Calculated properties

Compound  Space group  System  Functional  Remark  Formation enthalpy [eV]
Au₄MgSr₂Ge₃  P-4m2, No. 115  neutral oxygen interstitial (Oᵢ), 30-atom supercell, referenced to the pure elements  r2SCAN+rVV10  -  -3.0
Mg3ZnO4  Imm2  neutral Zn vacancy, 32-atom cell, from the pure elements  vdW-DF2  doubtful: it includes the strain energy of another functional's geometry  4.8
AlCoHf  P31m, No. 157  neutral cobalt vacancy (VCo) (6-fold site), 27-atom supercell, referenced to the pure elements  r2SCAN+rVV10  -  0.7
NbCaSr₂O₆  P2₁/c, No. 14  neutral strontium on the calcium site (SrCa), 40-atom supercell, referenced to the pure elements  r2SCAN  -  0.8